Simulation summary

ordered AlSb0.75As0.25 [P-43m], substitutional P impurity at the Al site (PAl), an ordered alloy
functional: DD-RSH-CAM
highest stable charge: 2 e
lowest stable charge: 0.00 e

ordered Mg0.25Zn0.75Se [P-43m], Ar interstitial (Ar_i), an ordered alloy
functional: DD-RSH-CAM
remark: the carriers may be the host's own; a lower state may be missing; the guest may have taken a host atom's site; a further charge may be stable; this method missed its lab check
highest stable charge: 2 e

magnesium aluminium oxide spinel, substitutional Zr impurity at the Mg site (ZrMg)
functional: HSE06
remark: a further charge may be stable
highest stable charge: 2 e
lowest stable charge: 0.00 e

rhombohedral barium metatitanate, substitutional La impurity at the Ba site (LaBa)
functional: DD-RSH-CAM
remark: a further charge may be stable; this method missed its lab check
highest stable charge: 1 e
lowest stable charge: 0.00 e